Computed values

| crystal | symmetry | case | functional | remark | formation energy E_f [eV] | observed |
|---|---|---|---|---|---|---|
| SnO₂ | Pbca | neutral Sn self-interstitial (Snᵢ), 48-atom cell, Sn-rich | GGA-PBEsol | - | 4.31 | - |
| Pd₂SbHg | Fm3̄m | neutral Pd-on-Hg antisite defect (Pd_Hg), 32-atom cell, from the pure elements | GGA-PBEsol | doubtful: it includes the strain energy of another functional's geometry | -0.10 | - |
| MoTaSe₄ | P6̄m2 | neutral Mo monovacancy (V_Mo), 24-atom cell, from the pure elements | LDA | doubtful: it includes the strain energy of another functional's geometry | 5.15 | - |
| ordered Sn₀.₁₂₅Ge₀.₈₇₅ | Pmm2 | neutral Sn-on-Ge antisite defect (Sn_Ge) (site 1 of 7), 32-atom cell, Sn-rich | LDA | doubtful: it includes the strain energy of another functional's geometry | -0.02 | - |
| ordered Ga₀.₅Al₀.₅As₀.₇₅Sb₀.₂₅ | R3m | neutral Ga monovacancy (V_Ga) (next to 4 As), 32-atom cell, from the pure elements | LDA | doubtful: it includes the strain energy of another functional's geometry | 3.02 | - |
| ordered In₀.₆₂₅Ga₀.₂₅Al₀.₁₂₅Sb | Amm2 | neutral Ga-on-Sb antisite defect (Ga_Sb) (next to 2 Ga and 2 In), 32-atom cell, from the pure elements | MACE-MPA-0+D3(BJ) (machine-learned potential) | - | 0.70 | - |
| ordered SnS₁.₂₅Se₀.₇₅ | P1 | neutral Se-on-S antisite defect (Se_S) (site 1 of 5), 24-atom cell, from the pure elements | PBE+D3(BJ) | - | 0.29 | - |
| tetragonal BaFe2As2 | I4/mmm | neutral Ba vacancy, 25-atom cell, from the pure elements | r²SCAN | doubtful: it includes the strain energy of another functional's geometry | 3.07 | - |
| Pt₇Ir | Cmmm | neutral Ir monovacancy (V_Ir), 32-atom cell, Pt-rich | GGA-PBE | doubtful: it includes the strain energy of another functional's geometry | 0.58 | - |
| Sr4Bi3 | I-43d | neutral Bi vacancy, 28-atom cell, Bi-rich | WC | doubtful: it includes the strain energy of another functional's geometry | 1.02 | - |
| MoSeTe | P6̄m2 | neutral Mo monovacancy (V_Mo) (next to 6 Te), 24-atom cell, from the pure elements | PBE+D3(BJ) | - | 2.93 | - |
| Ga₂InPSb₂ | P3m1 | neutral Ga monovacancy (V_Ga) (next to 3 P and 1 Sb), 24-atom cell, from the pure elements | GGA-PBE | doubtful | 1.43 | - |
| CdPd₅As | P4/mmm | neutral Cd self-interstitial (Cdᵢ), 28-atom cell, from the pure elements | LDA | doubtful: it includes the strain energy of another functional's geometry | -0.41 | - |
| Ga5N2P2As | R3m | neutral P vacancy (site 2 of 2), 40-atom cell, from the pure elements | PET-OMAD-S (machine-learned potential) | - | 2.19 | - |
| ordered In₀.₅Ga₀.₅As | P1 | neutral H interstitial (Hᵢ), 24-atom cell, from the pure elements | MACE-MPA-0 (machine-learned potential) | - | 1.09 | - |
| laitakarite (Bi4Se3) | R-3m | neutral Se vacancy (6-fold site), under +0.8% of biaxial strain in the (0001) plane, 28-atom cell, Bi-rich | PBE+D4 | doubtful: it includes the strain energy of another functional's geometry | 1.56 | - |
| rock-salt PbTe | Fm-3m | neutral Te vacancy, 32-atom cell, Te-rich | GGA-PBEsol | doubtful | 2.12 | - |
| YCaNa₃Se₄ | P4̄3m | neutral Ca-on-Y antisite defect (Ca_Y), 36-atom cell, from the pure elements | rSCAN | doubtful: it includes the strain energy of another functional's geometry | 1.87 | - |
| Al₂In₄P₃Sb₃ | P3m1 | neutral Sb monovacancy (V_Sb) (next to 3 Al and 1 In), 36-atom cell, from the pure elements | WC | doubtful: it includes the strain energy of another functional's geometry | 3.21 | - |
| HfZrTi2N4 | I-4m2 | neutral N interstitial, 32-atom cell, from the pure elements | r²SCAN | - | 2.79 | - |
| γ-AlLiO₂ | - | neutral Al self-interstitial (Alᵢ), 32-atom cell, from the pure elements | GGA-PBEsol | - | 5.27 | - |
| NiCo₂Mn | Pmm2 | neutral Ni-on-Co antisite defect (Ni_Co) (next to 6 Co, 4 Mn and 2 Ni), 32-atom cell, from the pure elements | PET-OMat-S (machine-learned potential) | - | -0.14 | - |
| A15 Mo3Si | Pm-3n | neutral Mo vacancy, 32-atom cell, Si-rich | PET-OMAD-S (machine-learned potential) | - | 2.07 | - |
| Zn₅MgSe₆ | Pmm2 | neutral Zn monovacancy (V_Zn) (site 1 of 3), 24-atom cell, from the pure elements | revPBE+D3 | doubtful: it includes the strain energy of another functional's geometry | 3.55 | - |
| tetragonal WBaO₄ | - | neutral Cu interstitial (Cuᵢ), 24-atom cell, from the pure elements | GGA-PBE | - | 3.75 | - |
| Si-II | - | neutral Si vacancy (V_Si), 32-atom cell, from the pure elements | PBE+D3(BJ) | doubtful: it includes the strain energy of another functional's geometry | 1.38 | Si (Fd-3m): vacancy formation energy 3.6 eV (error 0.2 eV) |
| PtSe₂ | - | neutral Se monovacancy (V_Se) in a sheet, 36-atom cell, Pt-rich | r²SCAN | doubtful: it includes the strain energy of another functional's geometry | 1.48 | - |
| Ir₆Ru | C2/m | neutral Ir monovacancy (V_Ir) (next to 9 Ir and 3 Ru), 28-atom cell, Ru-rich | SevenNet-l3i5 (machine-learned potential) | - | 1.31 | - |
| AuTl2 | I4/mcm | neutral Au vacancy, 24-atom cell, Tl-rich | r²SCAN | - | 0.23 | - |
| ordered Mg₀.₂Cd₀.₈Se | Cm | neutral Mg-on-Cd antisite defect (Mg_Cd) (site 3 of 4), 30-atom cell, from the pure elements | revPBE+D3 | doubtful: it includes the strain energy of another functional's geometry | -1.26 | - |
| ordered Hf₀.₅Zr₀.₅C | R3̄m | neutral Zr-on-Hf antisite defect (Zr_Hf), 28-atom cell, from the pure elements | PET-OMAD-S (machine-learned potential) | - | 0.16 | - |
| EuBaSi₄ | P3̄m1 | neutral H interstitial (Hᵢ), 24-atom cell, from the pure elements | r²SCAN | doubtful: it includes the strain energy of another functional's geometry | 0.05 | - |